formula, symmetry, system, theory, remark, result
amorphous In-Ga-Zn oxide (In:Ga:Zn = 1:2:1), -, "Zn atom (bonded to 4 O; to 6 O without the defect; 2.67 Å from the defect) at an O vacancy holding two H (charge +2; as one H on metal and a hydroxyl; the missing O was bonded to 2 Ga and 1 Zn; nearest metals Ga at 1.6 Å, Zn at 2.7 Å, Ga at 2.8 Å, Ga at 2.8 Å and Ga at 3.1 Å)", HSE06 on r2SCAN geometries, such values missed their lab check; a learned potential made the glass, ⁶⁷Zn quadrupole coupling constant (C_Q) -15.3 MHz
"Σ3 (112)[1-10] symmetric tilt grain-boundary diffusion of the substitutional Mn–vacancy pair, vacancy on Al sites, in CsCl-type IrAl", -, -, r²SCAN, not checked against measurements, energy of the defect at the boundary minus that of the same defect in bulk IrAl 0.46 eV
"thermal ALD of TiN on N/Ti-terminated TiN(100) from TiCpCl3, then N2H4", -, "doses: 10 Pa for 2 s then 100 Pa for 10 s, with 5 s purges", a mean-field microkinetic model on RPBE//rev-vdW-DF2 (worse than guessing on published processes), "this model missed its lab check; the model lacks some of a nitride's states, so a lack of growth may be false; the model has no sink for the precursor's carbon, so any that stays limits growth; no growth of TiN; that may be false, as this functional puts deposition too far uphill", net areal density of N atoms added per cycle at 100 °C 0.00 atoms/nm²; net areal density of Ti atoms added per cycle at 100 °C 0.00 atoms/nm²; net areal density of N atoms added per cycle at 200 °C 0.00 atoms/nm²; net areal density of Ti atoms added per cycle at 200 °C 0.00 atoms/nm²; net areal density of N atoms added per cycle at 300 °C 0.00 atoms/nm²; net areal density of Ti atoms added per cycle at 300 °C 0.00 atoms/nm²
WC, P-6m2, "randomly placed F atoms on C sites, 2.9 per 100 lattice sites, or 6% of the C sites", PBEsol, -, typical nearest-neighbor distance d(F–F) 5.29 Å; typical nearest-neighbor distance from F to C 2.77 Å; typical nearest-neighbor distance from F to W 2.21 Å; typical nearest-neighbor distance d(C–C) 2.84 Å; typical nearest-neighbor distance from C to W 2.16 Å; typical nearest-neighbor distance d(W–W) 2.80 Å
O vacancy with added NH near the a-SiO2/a-InGaZnO4 interface, -, "z = 2.2 Å into amorphous InGaZnO4, with z = 0 at interface 1", HSE06, one site in one model; a metastable level; the glass itself may hold the carrier; the passivant doesn't stay bonded at the defect; the defect moves or rebonds away from this site; includes a wider rearrangement of the stack; an unsure charge correction; this method missed its lab check, +5/+4 CTL referenced to the VBM of amorphous InGaZnO4 1.74 eV; +4/+3 CTL referenced to the VBM of amorphous InGaZnO4 2.05 eV
amorphous HfO2 with 6.7 OH per nm², -, "band of the antisymmetric Hf-O stretch of O bonded to two Hf (mixed with the bend of OH bonded to two Hf; one mode per cell) at the reacting site after the step O-H* + HfCl4 → O-HfCl3* + HCl, 1.2 nm² cell", PBEsol, "one small patch, and a learned potential made the glass; the product may have lower forms", average interatomic distance in the bonds that stretch 1.910 Å
a-In-Ga-O (cation ratio In:Ga = 3:1), -, "Ga atom (bonded to 4 O; 3.92 Å from the defect) at an O vacancy (charge 0; the missing O was bonded to 3 In; nearest metals In at 1.6 Å, In at 2.2 Å, In at 2.6 Å, In at 2.8 Å and Ga at 3.0 Å)", r²SCAN, such values missed their lab check; a learned potential made the glass, ⁷¹Ga NMR quadrupolar coupling parameter C_Q 11.4 MHz; quadrupole asymmetry parameter η 0.68
a-In–Ga–Zn–O with cation ratio In:Ga:Zn = 3:2:1, -, "O atom (bonded to 2 In and 1 Ga; 2.71 Å from the defect) at an O vacancy holding one H (charge -1; as H on metal; the missing O was bonded to 2 In and 2 Ga; nearest metals Ga at 1.6 Å, In at 2.1 Å, Ga at 2.2 Å, In at 2.8 Å and Zn at 3.4 Å)", r²SCAN, "such values missed their lab check; a learned potential made the glass; it may ionize in a larger cell; metals trap two of the electrons, and in HSE06 such forms are almost never as stable as charge +1; the sign means little, as η is near 1", ¹⁷O quadrupole coupling constant (C_Q) 4.93 MHz; quadrupole asymmetry parameter η 0.91
gaseous As(NEtMe)2(OH), -, name: bis(ethylmethylamino)(hydroxy)arsine, ωB97M-V//ωB97X-D3(BJ), the ion is at best metastable, As 4p character of the added electron's orbital in the geometry-optimised anion 64 %; N 2p character of the added electron's orbital in the geometry-optimised anion 18 %; O 2p character of the added electron's orbital in the geometry-optimised anion 10 %; root-mean-square (RMS) radius of the orbital occupied by the extra electron in the geometry-optimized anion 2.1 Å
a-Ga-Zn-O (cation ratio Ga:Zn = 5:1), -, "O atom (bonded to 2 Ga and 2 Zn at 1.86 to 2.16 Å), pristine, quenched model 8", HSE06 on r2SCAN geometries, such values missed their lab check; a learned potential made the glass, ¹⁷O quadrupole coupling constant (C_Q) 2.68 MHz
"substrate-free HfO2 film with a thickness of 6 cation layers, cut parallel to the (100) plane of the polar Pca21 crystal", -, "polarization along c, 1×2 supercell of 51 Å², unpassivated, 2 In on Hf sites plus 1 V_O, dopants in the central layers", r2SCAN+rVV10, not checked against measurements; the doped film is only metastable; includes a rearrangement of a face, E_sol per In (bixbyite In2O3 → monoclinic HfO2) 0.887 eV per In; magnitude of the change in the vacuum-level step ΔE_vac due to doping 0.38 eV
PH3 on F-passivated α-Al2O3(0001) with 5.1 terminal and 5.1 bridging F per nm², -, "non-dissociative adsorption, θ = 0.73 nm⁻²", RPBE-D3//r2SCAN+rVV10, not checked against measurements, "energy of adsorption, negative when adsorption is favorable -0.60 eV"
SiO2 layer on the (001) surface of silicon, -, Si atom (bonded to 3 Si at 2.30 to 2.34 Å; 2.9 Å from the defect's centre; 2.0 Å into the Si from the interface) at C on Si's site with added H (charge 0; spin moment 1 μB; 3.7 Å into the Si from the interface) in a stack, HSE06, one small model of the interface, "q_Si (IAO, ground state) -0.12 e"
near-interface In_Hf in an a-HfO2/a-InGaZn4O7 stack, -, "a-HfO2 side of interface 2, 2.0 Å in, bonded to 8 O, EF = E_VBM of amorphous InGaZn4O7, against elemental tetragonal In and hcp Hf", HISS, one site in one model; a hybrid's energy for a metal is a doubtful reference; not checked against measurements, formation energy of the +1 charge state 6.42 eV
Nb at the Rh(111)/β-Si3N4(0001) coincidence interface, -, "substituting for Rh 0.9 Å from the interface plane, one solute atom per 1.56 nm², matched at 25:3 surface cells, rotated by 30°, Si3N4 strained by 2% and 2%", r²SCAN, "not checked against measurements; an idealized interface, with no sites tried inside the Si3N4", E_seg relative to a substitutional site in bulk Rh (negative if bound) -0.54 eV
Ti2AlN, "P6_3/mmc, #194", Fe_i diffusion, optB86b-vdW on r2SCAN geometries, not checked against measurements, "barrier to migration parallel to the (001) plane 0.37 eV; upper bound on the migration barrier for three-dimensional diffusion 4.75 eV; formation energy of the highest transition state for Fe migration, referenced to bulk Fe 2.22 eV"
near-interface V_O in a Hf0.5Zr0.5O2/SiO2/Si(001) heterostructure, -, "2.7 Å into the amorphous Hf0.5Zr0.5O2 from interface 2, the first interface of SiO2 with Hf0.5Zr0.5O2, at a site bonded to 1 Hf + 2 Zr", HSE06, one site in one model, "net spin polarization N↑ − N↓ in charge state +1 1 μ_B; shortest Zr-Hf internuclear distance across the vacancy with the defect in charge state +1 3.39 Å; highest Hirshfeld atomic spin density, on Zr, q = +1 0.28 μ_B"
a-Ga-Zn-O (cation ratio Ga:Zn = 1:2), -, "O atom (bonded to 1 Ga and 2 Zn; 3.83 Å from the defect) at an O vacancy with one H 3.8 Å away (charge -1; as H on metal; the missing O was bonded to 2 Ga and 1 Zn; the metals nearest to the vacant site are Zn at 1.7 Å, Ga at 1.8 Å, Zn at 2.1 Å, Zn at 2.4 Å and Zn at 2.8 Å)", r²SCAN, "not checked against measurements; a learned potential made the glass; metals trap two of the electrons, and in HSE06 such forms are almost never as stable as charge +1; without the cell's charged background, about 0.2 eV higher per unit of positive charge; with the core hole its sign may differ", "initial-state O 1s binding energy relative to the average for oxygen in the defect-free film -0.28 eV; O 1s binding energy shift in the initial-state approximation, relative to the same atom without the defect 0.01 eV"
a-In–Ga–Zn–O with cation ratio In:Ga:Zn = 1:3:6, -, "O atom (bonded to 2 Ga and 1 Zn at 1.84 to 2.01 Å), pristine, quenched model 8", r²SCAN, such values missed their lab check; a learned potential made the glass, ¹⁷O quadrupole coupling constant (C_Q) 5.15 MHz; quadrupole asymmetry parameter η 0.59
HfZrO4 (HZO), "Pc, #7", "complex formed by a Sr-on-Hf substitution and a C-on-O substitution (Sr_Hf–C_O), polar orthorhombic phase, Hf and Zr in alternate (001) planes, charge 0, on the O site with 2 Zr at 2.04 to 2.16 Å and 1 Hf at 2.13 Å, atom: C with 2 O at 1.50 to 1.51 Å and 2 Zr at 2.12 to 2.25 Å, part of the defect", HSE06 ΔSCF on r2SCAN geometries, such values missed their lab check, C 1s binding energy minus that of carbon substituting for oxygen in charge state -2 5.17 eV
amorphous In-Ga oxide (In:Ga = 1:2), -, "O atom (bonded to 1 In and 2 Ga; 3.28 Å from the defect) at interstitial H (charge +1; as a hydroxyl; nearest metals Ga at 2.3 Å, Ga at 2.5 Å, Ga at 2.6 Å, In at 2.8 Å and In at 2.9 Å)", r²SCAN, such values missed their lab check; a learned potential made the glass, ¹⁷O quadrupole coupling constant (C_Q) 4.91 MHz; quadrupole asymmetry parameter η 0.41
manganese at the symmetric [1-10] tilt boundary Σ3 (112) of fcc iridium, -, "substitutional (Ir replaced), solute loading 2.76 atoms per nm²", r²SCAN, -, "shortest Mn-Ir contact 2.67 Å; Bader charge on the manganese solute 1.02 e; solute-induced expansion normal to the boundary (relative to the clean boundary) -0.02 Å; m_Mn, magnetic moment of the Mn solute 3.47 μ_B"
amorphous InGaZnO4 quenched at 270 K/ps, -, "In atom (neighbours O at 2.05, 2.06, 2.10, 2.21 and 2.22 Å; nearest metal Ga at 3.30 Å; 6.01 Å from the defect) at an O vacancy holding one H (charge 0; as H on metal; the missing O was bonded to 2 In and 1 Ga; nearest metals In at 2.0 Å, In at 2.1 Å, Ga at 2.2 Å, Ga at 3.4 Å and In at 3.5 Å)", r²SCAN, not checked against measurements; a learned potential made the glass; the structure isn't a minimum in HSE06; this method's Ga and In couplings were 30 to 70% too small in two measured radicals; the isotropic part lacks core polarization; this form is never the stable one in HSE06, isotropic hyperfine parameter a for In-115 26.9 MHz; ¹¹⁵In hyperfine interaction along the principal axis of weakest coupling 23.8 MHz; principal hyperfine parameter Aii of ¹¹⁵In (second largest in magnitude) 24.7 MHz; largest-magnitude eigenvalue of the In-115 hyperfine matrix 32.2 MHz
NbN (niobium nitride), "Fm-3m, #225", "relaxed (110)[1-10] shear, constant hydrostatic P = 8 GPa, stress and strain measured from the pressurized state", RPBE, "in r2SCAN the structure is unstable, or nearly so, even before it's strained", shear component of the Cauchy stress at an imposed shear strain of 21% 26.3 GPa; shear component of the Cauchy stress at an imposed shear strain of 24.5% 20.8 GPa